With GGA-PBEsol, we obtain for ZnGeWO6 (P-31c) (remark: doubtful) a harmonic average of the effective mass of holes over crystal directions of 1.008 m_e.
With r²SCAN, we obtain for Ga3Al2AsNP3 (C2221, no. 20) (remark: doubtful) a harmonic average of the effective mass of holes over crystal directions of 0.879 m_e.
Calculations on Sn2GeSi3N8 (Cc, no. 9) with r²SCAN (remark: doubtful) yield a harmonic average of the effective mass of holes over crystal directions of 1.504 m_e.
With PBEsol+D3(BJ), we obtain for a free-standing 2D crystal of 2H-tin disulfide (thickness of 2 layers) a harmonic average of the effective mass of holes over crystal directions of 0.427 m_e.
With r²SCAN, we obtain for MgZn2CdSSeTe2 (P1, no. 1) a harmonic average of the effective mass of holes over crystal directions of 0.394 m_e and an energy of mixing ΔE_mix (reference states: Zn2Cd2SSeTe2 and Mg2Zn2SSeTe2, both in space group P-4) of -0.580 meV per atom.
Calculations on a free-standing 2D crystal of antimony selenide (Sb2Se3) (P21/c, no. 14) (number of layers: 1) with rVV10 yield a harmonic average of the effective mass of holes over crystal directions of 0.385 m_e.
With GGA-PBEsol, we obtain for Cs5KS6 (Amm2, no. 38) (remark: doubtful) a harmonic average of the effective mass of holes over crystal directions of 2.797 m_e.
With LDA, we obtain for potassium dichloroiodate (KICl2) (P63/mmc, no. 194) a harmonic average of the effective mass of holes over crystal directions of 1.507 m_e, an elastic stiffness coefficient c11 of 13.73 GPa, an elastic stiffness coefficient c12 of 12.73 GPa, an elastic stiffness coefficient c13 of 17.26 GPa and an elastic stiffness coefficient c33 of 35.23 GPa.
Calculations on Sr8S2TeSe5 (Immm, no. 71) with GGA-PBEsol yield a harmonic average of the effective mass of holes over crystal directions of 0.460 m_e and an energy of mixing ΔE_mix (reference states: Sr4SSe3 and Sr4STe3, both in space group Cmmm) of 4.776 meV per atom.
Calculations on K2CdGeSe4 (I-42m) with GGA-PBEsol yield a harmonic average of the effective mass of holes over crystal directions of 0.873 m_e.
Calculations on a sheet of CaSn2Br6 (C2/m) (2 layers) with HSE06 (remark: doubtful) yield a harmonic average of the effective mass of holes over crystal directions of 1.754 m_e.
Calculations on Sr5Ta4O15 (P-3m1, no. 164) with GGA-PBEsol yield a harmonic average of the effective mass of holes over crystal directions of 1.514 m_e.
Calculations on In3TaO4 (Imm2, no. 44) with r²SCAN (remark: doubtful) yield a harmonic average of the effective mass of holes over crystal directions of 1.253 m_e.
Calculations on a free-standing 2D crystal of Tl2HfSe3 (P21/m, no. 11) (number of layers: 1) with r²SCAN yield a harmonic average of the effective mass of holes over crystal directions of 0.404 m_e.
With EV93, we obtain for GaAl2As2Sb (Imm2, no. 44) (remark: doubtful) a harmonic average of the effective mass of holes over crystal directions of 0.216 m_e.
With r²SCAN, we obtain for Cd2Be4Se5S (P1, no. 1) a harmonic average of the effective mass of holes over crystal directions of 0.448 m_e and an energy of mixing ΔE_mix (reference states: CdBe2S3 and CdBe2Se3, both in space group Cc) of 4.628 meV per atom.
With GGA-PBEsol, we obtain for Mg2AlGa3S4Se4 (P1, no. 1) (remark: doubtful) a harmonic average of the effective mass of holes over crystal directions of 0.989 m_e.
With MVS, we obtain for LiSrBi (P4/nmm, no. 129) a harmonic average of the effective mass of holes over crystal directions of 0.289 m_e.
Calculations on AlGaSSe2 (Cc, no. 9) with r²SCAN yield a harmonic average of the effective mass of holes over crystal directions of 1.189 m_e, a G_VRH of 22.53 GPa, an isotropic Young's modulus in the Voigt–Reuss–Hill (VRH) scheme of 55.17 GPa, an energy of mixing ΔE_mix (reference states: Ga2SSe2 and Al2SSe2, both in space group Imm2) of 2.750 meV per atom, a Poisson's ratio (Voigt–Reuss–Hill average) of 0.224 and a longitudinal wave velocity of the polycrystalline aggregate of 4.021 km s⁻¹.
Calculations on Al2AsN (Cm, no. 8) with GGA-PBEsol (remark: doubtful) yield a harmonic average of the effective mass of holes over crystal directions of 0.586 m_e.
Calculations on AgBGeO4 (I-4, no. 82) with GGA-PBEsol (remark: doubtful) yield a harmonic average of the effective mass of holes over crystal directions of 2.959 m_e.
Calculations on YSc5Ga6O18 (P3, no. 143) with GGA-PBEsol yield a harmonic average of the effective mass of holes over crystal directions of 2.296 m_e and an energy of mixing ΔE_mix (reference states: YGaO3 and ScGaO3, both in space group P63cm) of 2.195 meV per atom.
With GGA-PBEsol, we obtain for Sr6IrRhC6P4N2 (Pm, no. 6) (remark: doubtful: the gap is so narrow that the bands may be inverted) a harmonic average of the effective mass of holes over crystal directions of 0.645 m_e.
With PBEsol+U, we obtain for zinc metastannate (ZnSnO3) (R-3c, no. 167) a harmonic average of the effective mass of holes over crystal directions of 1.757 m_e.
With r²SCAN, we obtain for SrCuCo2F8 (Cmmm, no. 65) (remark: doubtful) a harmonic average of the effective mass of holes over crystal directions of 9.102 m_e.
With r²SCAN, we obtain for Ca5MgSe6 (P-62m, no. 189) a harmonic average of the effective mass of holes over crystal directions of 0.458 m_e.
Calculations on perovskite cesium calcium hydride (Pm-3m, no. 221) with LDA yield a harmonic average of the effective mass of holes over crystal directions of 0.699 m_e, a G_VRH of 22.57 GPa, an isotropic Young's modulus in the Voigt–Reuss–Hill (VRH) scheme of 53.56 GPa, an elastic stiffness coefficient c11 of 61.90 GPa, an elastic stiffness coefficient c12 of 11.76 GPa and an elastic stiffness coefficient c44 of 21.04 GPa.
Calculations on CdBe2SeS2 (Cc) with r²SCAN (remark: doubtful) yield a harmonic average of the effective mass of holes over crystal directions of 0.967 m_e.
Calculations on SrSiV2O8 (P-3, no. 147) with BEEF-vdW (remark: doubtful) yield a harmonic average of the effective mass of holes over crystal directions of 1.877 m_e.
With r²SCAN, we obtain for Mg2CdZnO4 (P3m1) a harmonic average of the effective mass of holes over crystal directions of 1.126 m_e.
Calculations on CsIBr (Cm, no. 8) with GGA-PBEsol (remark: doubtful) yield a harmonic average of the effective mass of holes over crystal directions of 0.555 m_e.
With GGA-PBEsol, we obtain for NaCu3ZrTeSeS2 (Cm, no. 8) a harmonic average of the effective mass of holes over crystal directions of 0.616 m_e, a G_VRH of 22.57 GPa, an isotropic Young's modulus in the Voigt–Reuss–Hill (VRH) scheme of 57.96 GPa, a highest zone-center phonon frequency of the computed cell of 420.1 1/cm, a Poisson's ratio (Voigt–Reuss–Hill average) of 0.284 and a longitudinal wave velocity of the polycrystalline aggregate of 3.898 km s⁻¹.